rubidium lead sulfide (Rb₂Pb₂S₃) in I2₁3 was studied in r2SCAN+rVV10, where its density equals 4.58 g/cm³, its energy above competing phases equals 40 meV/atom and its cohesive energy equals 3.36 eV/atom.